Calculated properties

freestanding ZrO2 membrane with (100) faces and 4 cation layers, derived from the polar oIII polymorph (Pca2_1), polar axis [001], F-substituted surfaces, 2 O per 26 Å² on each face exchanged for 2 F apiece / HSE06 on r2SCAN+rVV10 geometries (remark: not checked against measurements; the bare film is only metastable) / energy change from the bare film (per O replaced by 2 F, taking up HF and giving off H2O, negative if favorable) -2.295 eV / change in ionisation energy from the bare film (from the bulk band edge, mean of both faces) 1.61 eV
t-HfO2 (101) slab in vacuum (P42/nmc, 5 cation layers), Miller indices refer to a 3.6 × 3.6 × 5.2 Å cell, 4 O per 45 Å² cell on each surface replaced by 2 F each / r2SCAN on r2SCAN+rVV10 geometries (remark: not checked against measurements; the bare film is only metastable; it may have no barrier to the lower form; only metastable) / energy change from the bare film (per O replaced by 2 F, taking up HF and giving off H2O, negative if favorable) -1.704 eV
freestanding Hf0.5Zr0.5O2 membrane with (001) faces and 6 cation layers, derived from the polar oIII polymorph (Pca2_1), polar axis c, Hf and Zr in alternate planes, with 2 × (O added as a peroxide) on each face per 26 Å² cell, faces named by its polarization as cut / HSE06 on r2SCAN+rVV10 geometries (remark: not checked against measurements; the film left that phase as it relaxed, and what it became depends on the search; rough, as the bare film leaves this phase) / energy change from the bare film (per O added as a peroxide, taking up O2, negative if favorable) 0.448 eV